Within HSE06 ΔSCF on r2SCAN geometries, an O atom (neighbours Zn at 1.93 Å (which has 4 O), Zn at 2.02 Å (5 O), Zn at 2.05 Å (4 O), In at 2.12 Å (5 O)) in a-InGaZnO (In:Ga:Zn = 1:3:6) (defect-free quenched configuration #3) (remark: not checked against measurements; a learned potential made the glass) is found to have a core-electron binding energy shift ΔCEBE of O 1s from the O mean in the defect-free film of -0.87 eV.
An O atom (neighbours Ga at 1.86 Å (which has 4 O), Ga at 1.86 Å (4 O), Ga at 1.88 Å (4 O)) in amorphous InGaZnO4 of low density (5.24 g/cm³) (defect-free, quenched sample 7) was studied in r2SCAN ΔSCF (remark: not checked against measurements; a learned potential made the glass), where its core-electron binding energy shift ΔCEBE of O 1s from the O mean in the defect-free film equals 0.82 eV.
Within PBEsol ΔSCF on r2SCAN+rVV10 geometries, an O atom (in CH3O3S; bonded to S; one of 2 alike) of reacted MeSO3H (split into CH3O3S (on Si) and H (on N)) on amorphous Si$_{3}$N$_{4}$ (NH$_{2}$: 4.3 nm⁻², NH: 4.3 nm⁻²) (coverage = 0.86/nm2) (remark: not checked against measurements; one small patch, and a learned potential made the glass; the surface is metastable, as it has a lower form; other products may be lower) is found to have a core-level shift (CLS) of O 1s with respect to O bound to S in the free methanesulfonic acid molecule of -1.88 eV.
An O atom (bonded to O, and to 2 Ir of the surface) of intact adsorbed O3 on Ir(111)-(2×2) with 0.25 ML of O in fcc sites (coverage = 0.98/nm2) was studied in r2SCAN ΔSCF on r2SCAN+rVV10 geometries (remark: not checked against measurements; at best metastable, as a reacted form is lower), where its O 1s XPS BE shift (ref. O bonded to O in O$_{3}$ gas, adsorbate-free surface WF added) equals -4.41 eV, its initial-state term of ΔE$_{B}$(O 1s) relative to O bonded to O in gaseous O$_{3}$ (adsorbate-free work function φ added to the surface E$_{B}$) equals 0.52 eV and its core-hole relaxation part of the work-function-corrected ΔE$_{B}$(O 1s) w.r.t. O bound to a neighbouring O in gas-phase O$_{3}$ (adsorbate-free surface's φ added) equals -4.93 eV.
Within HSE06 ΔSCF on r2SCAN geometries, a complex of a phosphorus-for-silicon substitution and an oxygen interstitial in quartz (SiO$_{2}$) [P3$_{2}$21] (charge -1, atom: O with 1 P at 1.58 Å and 1 Si at 1.84 Å, part of the defect) (remark: such values missed their lab check) is found to have an O 1s core-level shift relative to the perfect crystal of -2.24 eV.
An O atom (bonded to 1 H at 0.97 Å, 1 Zn at 1.98 Å and 1 Hf at 2.24 Å; bonded to the added H; 1.2 Å into the amorphous InGaZn4O7 from the interface) at an O vacancy with added NH (charge +4; 0.4 Å into the amorphous InGaZn4O7 from the interface) in a stack of a-HfO$_{2}$ on a-InGaZn$_{4}$O$_{7}$ was studied in HSE06 ΔSCF (remark: atoms' shifts narrowly missed their lab check; one small model of the interface; includes a wider rearrangement of the stack; atoms move off their sites; the passivant doesn't stay bonded at the defect), where its O 1s CLS vs. mean BE inside defect-free a-InGaZn$_{4}$O$_{7}$ equals 2.34 eV.
Within HSE06 ΔSCF on r2SCAN geometries, a complex of a silicon-for-aluminum substitution and an oxygen interstitial in alpha-Al$_{2}$O$_{3}$ [R$\bar{3}$c] (charge +1, atom: O with 1 O at 1.42 Å, 1 Si at 1.65 Å and 1 Al at 2.19 Å, part of the defect) (remark: such values missed their lab check) is found to have an O 1s core-level shift relative to the perfect crystal of 2.15 eV.
Within HSE06 ΔSCF on r2SCAN geometries, an O atom (of a hydroxyl; neighbours In at 2.23 Å (which has 6 O), In at 2.26 Å (6 O), In at 2.29 Å (6 O); H at 0.973 Å; 0.97 Å from the defect) at interstitial H (charge -1; as a hydroxyl; nearest metals In at 2.7 Å, In at 2.9 Å, In at 2.9 Å, In at 3.0 Å and In at 3.2 Å) in amorphous In$_{2}$O$_{3}$ (remark: a learned potential made the glass; the structure isn't a minimum in HSE06; it may ionize in a larger cell; metals trap two of the electrons, and in HSE06 such forms are almost never as stable as charge +1; includes a lasting rearrangement of the glass; without the cell's charged background, about 0.2 eV higher per unit of positive charge) is found to have a core-electron binding energy shift ΔCEBE of O 1s from the O mean in the defect-free film of 1.38 eV.
Within HSE06 ΔSCF on r2SCAN geometries, a complex of a substitutional aluminum impurity and an oxygen interstitial in diamond-cubic Ge [Fd$\bar{3}$m] (at the measured lattice, charge -1, atom: O with 1 Al at 1.69 Å and 1 Ge at 1.76 Å, part of the defect) (remark: such values missed their lab check; one k-point can split like atoms by about 0.3 eV) is found to have an O 1s core-level shift with respect to the oxygen interstitial in the 0 charge state of -0.61 eV.
Within r2SCAN ΔSCF, an O atom (bonded to 1 Al at 1.89 Å, 2 Hf at 2.07 to 2.16 Å and 1 Ti at 2.22 Å; bonded to the added Al; 2.1 Å into the amorphous HfO2 from the electrode's outer plane) at Al on N's site (2.3 Å into the amorphous HfO2 from the electrode's outer plane) in a stack of amorphous HfO2 and amorphous SiO2 between TiN(001) electrodes with 1.7 more O per nm² (remark: atoms' shifts narrowly missed their lab check; one small model of the interface; includes a wider rearrangement of the stack; atoms move off their sites) is found to have an O 1s CLS vs. the same atom with the defect absent of 1.35 eV.
An O atom (bonded to 1 Ta at 1.97 Å and 2 Hf at 2.02 to 2.32 Å; 2.1 Å into the amorphous HfO2 from the electrode's outer plane) in a stack of amorphous HfO$_{2}$ sandwiched between TaN(001) electrodes with 4.8 additional O atoms/nm² was studied in r2SCAN ΔSCF (remark: atoms' shifts narrowly missed their lab check; one small model of the interface; the stack has a lower, rebuilt form; the shift's zero is unsure by a few tenths of an eV), where its O 1s core-electron binding energy shift (ΔCEBE), zeroed at the mean for amorphous HfO$_{2}$ lying 3 to 5.5 Å from the metal equals -0.42 eV.
An O atom (bonded to C, and to Ta of the surface; O-C 1.28 Å, O-surface Ta 2.10 Å; one of 2 alike) of intact adsorbed Mo(CO)6 on distorted, bare (100) slab of cubic TaN (coverage = 0.65/nm2) was studied in RPBE ΔSCF on r2SCAN+rVV10 geometries (remark: not checked against measurements; the thin slab distorts; the surface is metastable, as it has a lower form; the slab is probably too thin, so it may be 0.4 eV off), where its O 1s XPS chemical shift (work function of the adsorbate-free surface added) from O bound to C in gas-phase molybdenum hexacarbonyl equals -4.79 eV.
Within HSE06 ΔSCF on r2SCAN geometries, an O atom (neighbours Ga at 1.82 Å (which has 4 O), Zn at 1.93 Å (4 O), In at 2.04 Å (5 O)) in a-InGaZnO (In:Ga:Zn = 1:1:2) (defect-free quenched configuration #5) (remark: not checked against measurements; a learned potential made the glass) is found to have a core-electron binding energy shift ΔCEBE of O 1s from the O mean in the defect-free film of -0.46 eV.
An O atom (in CH3O3S; bonded to S, and to Hf of the surface; one of 2 alike) of reacted MeSO3H (split into CH3O3S (on Hf) and H (on O)) on amorphous HfO$_{2}$ surface with OH at an areal density of 6.7 nm⁻² (coverage = 0.84/nm2) was studied in r2SCAN ΔSCF on r2SCAN+rVV10 geometries (remark: not checked against measurements; one small patch, and a learned potential made the glass; other products may be lower), where its core-level shift (CLS) of O 1s with respect to O bound to S in the free methanesulfonic acid molecule equals -2.21 eV, its initial-state part of the O 1s shift (relative to O bonded to S in gaseous MeSO3H) equals -0.47 eV and its final-state (screening) part of the O 1s shift (relative to O bonded to S in gaseous MeSO3H) equals -1.74 eV.
An O atom (bonded to 1 Ti at 1.95 Å and 2 Hf at 2.12 to 2.21 Å; 3.1 Å from the defect's centre; 2.1 Å into the monoclinic HfO2(010) from the electrode's outer plane) at C on N's site (in the electrode's outer plane) in a stack of stack of HfO$_{2}$ (monoclinic, (010) orientation) between TiN(001) electrodes with its oxygen content raised by 3.7 atoms/nm² was studied in PBEsol ΔSCF on r2SCAN geometries (remark: atoms' shifts narrowly missed their lab check; one small model of the interface), where its O 1s CLS vs. the same atom with the defect absent equals -0.02 eV, its contribution of initial-state effects to the oxygen 1s XPS shift compared with the same atom without the defect equals -0.06 eV and its ΔE$_{B}$^final(O 1s), screening term only, vs. the same atom without the defect equals 0.04 eV.
Within RPBE ΔSCF on r2SCAN+rVV10 geometries, an O atom (bonded to S) of intact adsorbed SO2 on RuAl(110) (clean surface) (coverage = 1.00/nm2) (remark: not checked against measurements) is found to have an O 1s CLS vs. S-bonded O in gas-phase SO$_{2}$ (WF of the adsorbate-free surface added) of -5.22 eV.
Within PBEsol ΔSCF on r2SCAN geometries, an O atom (bonded to 4 Zr at 2.05 to 2.50 Å; 4.4 Å into the amorphous ZrO2 from the electrode's outer plane) in a stack of amorphous ZrO2 between TiN(001) electrodes (remark: atoms' shifts narrowly missed their lab check; one small model of the interface; the stack has a lower, rebuilt form; the shift's zero is unsure by a few tenths of an eV) is found to have an O 1s core-electron binding energy shift (ΔCEBE), zeroed at the mean for amorphous ZrO$_{2}$ lying 3 to 5.5 Å from the metal of -0.31 eV, an initial-state part of the O 1s XPS chemical shift, measured from the mean peak position 3–5.5 Å away from the metal in the amorphous ZrO$_{2}$ of -0.19 eV and an O 1s final-state shift vs. the mean BE in a-ZrO$_{2}$ at 3–5.5 Å from the metal of -0.12 eV.
An O atom (bonded to 3 Hf at 2.04 to 2.12 Å; 2.8 Å from the defect's centre; 4.5 Å into the monoclinic HfO2(010) from the electrode's outer plane) at Cl on O's site (2.1 Å into the monoclinic HfO2(010) from the electrode's outer plane) in a stack of W(110)–monoclinic HfO$_{2}$(010)–W(110) junction with O added at an areal density of 5.6 nm⁻² was studied in LAK ΔSCF on r2SCAN geometries (remark: atoms' shifts narrowly missed their lab check; one small model of the interface; includes a wider rearrangement of the stack; atoms move off their sites; the shift's zero is unsure by a few tenths of an eV), where its O 1s CLS vs. the average BE 3–5.5 Å from the metal in defect-free m-HfO$_{2}$(010) equals -0.07 eV.
An O atom (in CO; bonded to C, and to W of the surface) of reacted tricarbonyl(1,3-cyclohexadiene)ruthenium (split into C8H8O2Ru (on W) and CO (on W)) on clean W(110) surface (coverage = 0.88/nm2) was studied in r2SCAN ΔSCF on r2SCAN+rVV10 geometries (remark: not checked against measurements; other products may be lower), where its core-level O 1s binding-energy shift (relative to O bonded to C in gaseous Ru(chd)(CO)3, after adding the adsorbate-free surface's work function) equals -3.24 eV, its initial-state part of the O 1s shift (relative to O bonded to C in gaseous Ru(chd)(CO)3, after adding the adsorbate-free surface's work function) equals -0.10 eV and its final-state (screening) part of the O 1s shift (relative to O bonded to C in gaseous Ru(chd)(CO)3, after adding the adsorbate-free surface's work function) equals -3.14 eV.
An O atom (neighbours Ga at 1.83 Å (which has 4 O), Ga at 1.86 Å (4 O), Ga at 1.96 Å (6 O); 3.93 Å from the defect) at an O vacancy holding one H (charge -1; as H on metal; the missing O was bonded to 4 Ga; nearest metals Ga at 1.2 Å, Ga at 1.5 Å, Ga at 3.2 Å, Ga at 3.4 Å and Ga at 3.4 Å) in amorphous Ga$_{2}$O$_{3}$ was studied in r2SCAN ΔSCF (remark: not checked against measurements; a learned potential made the glass; metals trap two of the electrons, and in HSE06 such forms are almost never as stable as charge +1; without the cell's charged background, about 0.2 eV higher per unit of positive charge), where its core-electron binding energy shift ΔCEBE of O 1s from the O mean in the defect-free film equals -0.55 eV.
An O atom (neighbours Zn at 1.86 Å (which has 4 O), Zn at 1.86 Å (5 O), In at 2.07 Å (6 O); 2.75 Å from the defect) at interstitial H (charge -1; as H on metal; nearest metals Zn at 1.6 Å, In at 1.9 Å, In at 3.0 Å, Zn at 3.3 Å and Zn at 3.3 Å) in amorphous In-Ga-Zn oxide (In:Ga:Zn = 2:2:1) was studied in HSE06 ΔSCF on r2SCAN geometries (remark: not checked against measurements; a learned potential made the glass; usually not the lowest form at this charge; includes a lasting rearrangement of the glass; without the cell's charged background, about 0.2 eV higher per unit of positive charge), where its core-electron binding energy shift ΔCEBE of O 1s from the O mean in the defect-free film equals -0.92 eV.
An O atom (bonded to 3 Al at 1.79 to 1.82 Å; 4.6 Å into the amorphous Al2O3 from the interface) in a stack of amorphous Al$_{2}$O$_{3}$ on the (001) surface of bixbyite In$_{2}$O$_{3}$ was studied in PBEsol ΔSCF on HSE06 geometries (remark: atoms' shifts narrowly missed their lab check; one small model of the interface; includes this model's interface dipole), where its core-level O 1s binding-energy shift (relative to the mean line inside the bixbyite In2O3) equals 0.70 eV, its initial-state part of the O 1s shift (relative to the mean line inside the bixbyite In2O3) equals -0.80 eV and its final-state (screening) part of the O 1s shift (relative to the mean line inside the bixbyite In2O3) equals 1.50 eV.
An O atom (of a hydroxyl; neighbours Zn at 1.96 Å (which has 4 O), In at 2.22 Å (6 O); H at 0.968 Å; 0.97 Å from the defect) at interstitial H (charge -1; as a hydroxyl; nearest metals Zn at 2.4 Å, Ga at 2.9 Å, In at 2.9 Å, In at 2.9 Å and In at 3.0 Å) in a-InGaZnO (In:Ga:Zn = 2:1:1) was studied in HSE06 ΔSCF on r2SCAN geometries (remark: a learned potential made the glass; it may ionize in a larger cell; metals trap two of the electrons, and in HSE06 such forms are almost never as stable as charge +1; without the cell's charged background, about 0.2 eV higher per unit of positive charge), where its core-electron binding energy shift ΔCEBE of O 1s from the O mean in the defect-free film equals 0.21 eV.
Within PBEsol ΔSCF on r2SCAN+rVV10 geometries, an O atom (bonded to H and C, and to Rh of the surface) of intact adsorbed EtOH on bare Rh(111) (coverage 1.01 per nm²) (remark: not checked against measurements) is found to have a core-level O 1s binding-energy shift (relative to O bonded to H and C in gaseous EtOH, after adding the adsorbate-free surface's work function) of -0.86 eV.
Within r2SCAN ΔSCF on HSE06 geometries, an O atom (bonded to 1 Si at 1.64 Å and 2 Hf at 2.14 to 2.16 Å; 0.4 Å into the amorphous SiO2 from the SiO2/HfO2 interface nearest the channel's upper face) in a stack of La-incorporated HfO$_{2}$/SiO$_{2}$ on Si(001) (remark: atoms' shifts narrowly missed their lab check; one small model of the interface) is found to have an O 1s core-electron binding-energy shift ΔE$_{b}$ against the interior average of the amorphous SiO$_{2}$ on the top face of the channel of -0.50 eV.
Within LAK ΔSCF on r2SCAN geometries, an O atom (neighbours Zn at 2.02 Å (which has 3 O), In at 2.19 Å (6 O), In at 2.22 Å (5 O), In at 2.24 Å (6 O); 3.19 Å from the defect) at interstitial H (charge -1; as H on metal; nearest metals Zn at 1.6 Å, Ga at 1.8 Å, In at 3.0 Å, Zn at 3.5 Å and In at 3.5 Å) in amorphous In-Ga-Zn oxide (In:Ga:Zn = 2:1:2) (remark: not checked against measurements; a learned potential made the glass; usually not the lowest form at this charge; includes a lasting rearrangement of the glass; without the cell's charged background, about 0.2 eV higher per unit of positive charge) is found to have a core-electron binding energy shift ΔCEBE of O 1s from the O mean in the defect-free film of 0.11 eV.
Within LAK ΔSCF on r2SCAN geometries, an O atom (of a hydroxyl; neighbours Zn at 1.95 Å (which has 5 O), Ga at 1.96 Å (5 O); H at 0.969 Å; 0.97 Å from the defect) at interstitial H (charge -1; as a hydroxyl; nearest metals Zn at 2.4 Å, Ga at 2.4 Å, Ga at 2.9 Å, Ga at 3.1 Å and Ga at 3.6 Å) in amorphous ternary oxide containing gallium and zinc in a mole ratio of 5 to 1 (remark: a learned potential made the glass; metals trap two of the electrons, and in HSE06 such forms are almost never as stable as charge +1; includes a lasting rearrangement of the glass; without the cell's charged background, about 0.2 eV higher per unit of positive charge) is found to have a core-electron binding energy shift ΔCEBE of O 1s from the O mean in the defect-free film of 0.46 eV.
An O atom (bonded to 1 Si at 1.60 Å and 1 In at 2.07 Å with an angle of 131°; 5.4 Å from the defect's centre; 0.1 Å into the amorphous InGaZnO4 from the interface) at an O vacancy with added N (charge -1; 0.9 Å into the amorphous InGaZnO4 from the interface) in a stack of a-SiO$_{2}$ on a-InGaZnO$_{4}$ was studied in r2SCAN ΔSCF on HSE06 geometries (remark: atoms' shifts narrowly missed their lab check; one small model of the interface), where its O 1s CLS vs. the same atom with the defect absent equals -0.26 eV.
Within HSE06 ΔSCF on r2SCAN geometries, a calcium-for-zirconium substitution in monoclinic ZrO$_{2}$ [P2$_{1}$/c] (charge -2, atom: O with 2 Zr at 1.97 to 2.06 Å and 1 Ca at 2.22 Å, 2.2 Å from the defect) (remark: such values missed their lab check) is found to have an oxygen 1s core-electron binding energy minus its value at the same site in the defect-free lattice of -0.92 eV and an O 1s BE shift referenced to the mean over O sites in the pristine host of -1.17 eV.
An O atom (bonded to 1 Si at 1.53 Å; 0.0 Å from the defect's centre; 3.6 Å into the amorphous SiO2 from the interface) at an O dangling bond (backed by one Si) (charge -1; 3.6 Å into the amorphous SiO2 from the interface) in a stack of SiO2 on Si(110) (model 2) was studied in HSE06 ΔSCF (remark: atoms' shifts narrowly missed their lab check; one small model of the interface), where its O 1s CLS vs. mean BE inside defect-free a-SiO$_{2}$ equals -4.97 eV.
An O atom (bonded to 1 Zn at 1.99 Å and 2 Hf at 1.99 to 2.14 Å; at the interface) in a stack of amorphous HfO2 on amorphous InGa3Zn2O8 was studied in r2SCAN ΔSCF on HSE06 geometries (remark: atoms' shifts narrowly missed their lab check; one small model of the interface), where its E$_{B}$ − ⟨E$_{B}$⟩ for O 1s (average taken inside the amorphous InGa$_{3}$Zn$_{2}$O$_{8}$) equals -0.82 eV.
Within LAK ΔSCF on r2SCAN geometries, the O atom (of those within 4 Å) whose 1s level changes most at an O vacancy (charge 0) in amorphous ternary oxide containing indium and gallium in a mole ratio of 1 to 1 (remark: not checked against measurements; a learned potential made the glass; some sites may ionize in a larger cell; some sites aren't minima in HSE06; some sites include a lasting rearrangement of the glass) is found to have an average O 1s chemical shift from the mean oxygen binding energy in the defect-free film (16 sites) of -0.17 eV, an O 1s chemical shift with respect to the average O 1s binding energy in the defect-free film, lowest of 16 sites of -0.93 eV, an O 1s core-level binding energy shift relative to the O average in the defect-free film (maximum over 16 sites) of 1.20 eV and an O 1s XPS BE shift variability between sites (1 SD, n = 16) of 0.49 eV.